Simulation summary

crystal, symmetry, system, functional, remark, result
alpha-quartz silica, -, S–vacancy defect pair (S_O–V_Si), HSE06 hybrid DFT, S_O(+2) may not be converged; the host may rearrange around S_O(+2), E_bind (positive if bound) for Fermi level at the valence band maximum 12.84 eV
bixbyite indium(III) oxide, Ia-3, C–vacancy defect pair (C_O–V_O), HSE06 hybrid DFT, C_O–v_O(+6) may not be converged; C_O(+6) may not be converged, E_bind (positive if bound) for Fermi level in the middle of the gap -1.66 eV
wurtzite GaN, P63mc, Sn on Ga's site next to a vacancy of Ga, HSE06 hybrid DFT, -, E_bind (positive if bound) for Fermi level at the valence band maximum -0.39 eV; E_bind (positive if bound) for Fermi level in the middle of the gap 0.94 eV; E_bind (positive if bound) for Fermi level at the conduction band minimum 1.47 eV; E_bind (positive if bound) for neutral pair from neutral constituents 2.65 eV
monoclinic IGZO, P2/m, "W–H defect pair (W_In–H_i), ordered alloy", PBE0, -, E_bind (positive if bound) for (W_In-H_i) (q = +3) from W_In (q = +2) + H_i (q = +1) -0.36 eV; E_bind (positive if bound) for (W_In-H_i) (q = +2) from W_In (q = +1) + H_i (q = +1) -0.19 eV
m-hafnia, -, N–N defect pair (N_i–N_i), r2SCAN meta-GGA, the host may rearrange around N_i–N_i(-4); N_i–N_i(-4) may not be converged; N_i(-3) can rearrange into a lower defect; the host may rearrange around N_i(-3); N_i can rearrange into a lower defect, E_bind (positive if bound) for (N_i-N_i) (q = -4) from N_i (q = -3) + N_i (q = -1) 1.08 eV
β-gallium(III) oxide, C2/m, In–vacancy defect pair (In_Ga–V_O), HSE06 hybrid DFT, -, E_bind (positive if bound) for (In_Ga-V_O) (q = +2) from In_Ga (q = 0) + V_O (q = +2) -0.04 eV; E_bind (positive if bound) for (In_Ga-V_O) (q = 0) from In_Ga (q = 0) + V_O (q = 0) 0.28 eV
cubic gallium antimonide, -, vacancy–H defect pair (V_Sb–H_i), HSE06 hybrid DFT, v_Sb–H_i can rearrange into a lower defect; v_Sb(-1) can rearrange into a lower defect; v_Sb can rearrange into a lower defect, E_bind (positive if bound) for (V_Sb-H_i) (q = 0) from V_Sb (q = -1) + H_i (q = +1) 1.78 eV
zircon-type hafnium silicate, -, B–P defect pair (B_Si–P_Si), PBE0, some electrons of B_Si–P_Si(-4) may be the host's own; B_Si–P_Si(-4) may not be converged; some electrons of P_Si(-3) may be the host's own, E_bind (positive if bound) for (B_Si-P_Si) (q = -4) from B_Si (q = -1) + P_Si (q = -3) -0.53 eV
bromellite (beryllium oxide), -, Li–vacancy defect pair (Li_Be–V_O), HSE06 hybrid DFT, -, E_bind (positive if bound) for Fermi level at the valence band maximum 0.77 eV; E_bind (positive if bound) for Fermi level in the middle of the gap 0.48 eV; E_bind (positive if bound) for neutral pair from neutral constituents 4.38 eV
monoclinic zirconium dioxide, -, C–F defect pair (C_O–F_i), r2SCAN meta-GGA, C_O–F_i(+4) can rearrange into a lower defect; C_O–F_i can rearrange into a lower defect; F_i can rearrange into a lower defect, E_bind (positive if bound) for (C_O-F_i) (q = +4) from C_O (q = +5) + F_i (q = -1) 2.52 eV
diamond cubic silicon, -, S–Zn defect pair (S_Si–Zn_Si), r2SCAN meta-GGA, -, E_bind (positive if bound) for (S_Si-Zn_Si) (q = +1) from S_Si (q = +2) + Zn_Si (q = -1) 2.00 eV; E_bind (positive if bound) for (S_Si-Zn_Si) (q = 0) from S_Si (q = +1) + Zn_Si (q = -1) 2.29 eV
beta-silicon nitride, -, C–Ge defect pair (C_N–Ge_Si), r2SCAN meta-GGA, -, E_bind (positive if bound) for (C_N-Ge_Si) (q = +1) from C_N (q = +1) + Ge_Si (q = 0) 0.30 eV; E_bind (positive if bound) for (C_N-Ge_Si) (q = 0) from C_N (q = 0) + Ge_Si (q = 0) 0.23 eV; E_bind (positive if bound) for (C_N-Ge_Si) (q = -1) from C_N (q = -1) + Ge_Si (q = 0) 0.24 eV